| crystal | symmetry | system | method | computed band gap [eV] |
|---|---|---|---|---|
| Y3Ni2Si2 | Immm, orthorhombic | (010) slab, 6.1 Å film | DFT-HSE06 | 0.00 |
| TaFeGe | P6_3mc, hexagonal | (11-20) slab, 8.1 Å film | PBEsol+DMFT | 0.00 |
| RhSn4 | P4/nbm, tetragonal | - | HSE12 | 0.00 |
| HfPt2S6 | R-3 | sheet, 1 layer | evGW0@r2SCAN | 3.35 |
| ScHf3C2S2 | P3m1, trigonal | (11-20) slab, 5.0 Å film | DFT-HSE06 | 0.00 |
| MgVN2 | R-3m | (10-10) surface, 6.7 Å film | DFT-HSE06 | 0.71 |
| Ti2SnN | R3m, rhombohedral | (11-20) slab, 9.2 Å film | HSE12s | 0.00 |
| Hf2ZrTiN2 | Amm2, orthorhombic | (010) slab, 11.2 Å film | r2SCAN+SOC | 0.00 |